{"formula": "*MoO₂Cl₂ → *MoOCl₂ + *O over Mo(321)", "xc": "rev-vdW-DF2", "remark": "it probably has a faster way to split", "Mo-O distance in the transition state (breaking bond) [Å]": 2.46, "magnitude of the transition state's imaginary frequency (rigid slab) [cm-1]": 127, "net Bader charge on the adsorbate in the transition state [e]": -2.50, "zero-point correction to the forward barrier [eV]": -0.02}